DFT results

rev-vdW-DF2 run on Ni(cyclo[C(CHCH3)CHCHCHCH]) adsorbed on Al/Ni-terminated NiAl(110) precovered with 2.1 I per nm², 0.94 nm² cell finished: adsorbate net charge from Bader charge analysis = -1.11 e, change in work function due to adsorption = -0.25 eV, largest harmonic frequency of the adsorbed species = 3144 1/cm
rev-vdW-DF2 run on Ru(dmbd)(CO)3 adsorbed on Ru(0001) precovered with 7.5 H per nm², 1.59 nm² cell, dmbd: 2,3-dimethylbutadiene (remark: a ligand is bound by another atom than usual) finished: adsorbate net charge from Bader charge analysis = -0.99 e, change in work function due to adsorption = -0.42 eV, largest harmonic frequency of the adsorbed species = 3134 1/cm
rev-vdW-DF2 run on atomic Ir adsorbed on Ir(111) finished: adsorbate net charge from Bader charge analysis = -0.06 e, ΔWF on adsorption, 1.03 nm² per adsorbate = -0.48 eV, largest harmonic frequency of the adsorbed species = 158 1/cm
r²SCAN+rVV10 run on phenol adsorbed on bare Cu(111), coverage 1.14 per nm², intact finished: Q_Bader(adsorbate), net = 0.01 e, adsorbate-induced work function change = -0.91 eV
r²SCAN+rVV10 run on atomic O adsorbed on hydroxylated wurtzite ZnO(0001), with 5.6 bridging OH per nm², coverage 0.92 per nm² (remark: the slab has an unscreened polarization field; a bond of the surface opens) finished: Q_Bader(adsorbate), net = -0.65 e, shift in the local vacuum level above the surface upon adsorption = 0.79 eV, absolute Hirshfeld spin moment of the adsorbate = 0.00 μB
r²SCAN+rVV10 run on BCl3 adsorbed on silicon (100)-(2×1) with one OH and one H on every dimer, the OH groups lined up on the same side of the row, coverage 0.85 per nm², intact (remark: at best metastable, as a reacted form is lower in r2SCAN+rVV10; some Bader basins are ill defined) finished: Q_Bader(adsorbate), net = -0.02 e
rev-vdW-DF2 run on SiN(CH3)2 adsorbed on Si-terminated CoSi2(111) finished: adsorbate net charge from Bader charge analysis = 0.34 e, ΔWF on adsorption, 1.12 nm² per adsorbate = -0.71 eV, largest harmonic frequency of the adsorbed species = 3001 1/cm
r²SCAN+rVV10 run on Pt(MeCp)Me3 adsorbed on bare RuAl(110), coverage 1.00 per nm², intact (remark: partly dissociated, with a bond stretched by over 18%; at best metastable, as a reacted form is lower in r2SCAN+rVV10) finished: Q_Bader(adsorbate), net = -1.58 e, adsorbate-induced work function change = -0.91 eV
rev-vdW-DF2 run on CHC(C)CH adsorbate on Mo(111) finished: adsorbate net charge from Bader charge analysis = -2.28 e, ΔWF on adsorption, 1.2 nm² per adsorbate = -0.10 eV, largest harmonic frequency of the adsorbed species = 2982 1/cm
r²SCAN+rVV10 run on benzaldehyde adsorbed on dried amorphous SiO2, with strained, exposed Si and 1.4 free OH per nm², coverage 0.69 per nm², intact (remark: one small patch, and a learned potential made the glass; the surface is metastable, as it has a lower form; at best metastable, as a reacted form is lower in r2SCAN+rVV10) finished: Q_Bader(adsorbate), net = 0.03 e, shift in the local vacuum level above the surface upon adsorption = -0.90 eV
rev-vdW-DF2 run on SiClN(C(CH3)(NCH3))(CH3) adsorbed on Co/Si-terminated CoSi(100) finished: adsorbate net charge from Bader charge analysis = -0.24 e, ΔWF on adsorption, 1.17 nm² per adsorbate = -1.05 eV, largest harmonic frequency of the adsorbed species = 3083 1/cm
r²SCAN+rVV10 run on Ti(OMe)4 adsorbed on hydroxylated α-Al2O3(0001), with 15.3 bridging OH per nm², coverage 0.73 per nm², intact finished: Q_Bader(adsorbate), net = -0.01 e, shift in the local vacuum level above the surface upon adsorption = -0.18 eV